Computed values

formula; system; functional; remark; segregation energy from an interstitial site in bulk Si (negative if bound) [eV]
interstitial O at the Σ5 (210)[001] symmetric tilt grain boundary in diamond-cubic Si; most stable interstitial site, charge 0, one solute atom per 0.99 nm²; DFT (r2SCAN); not checked against measurements; -0.82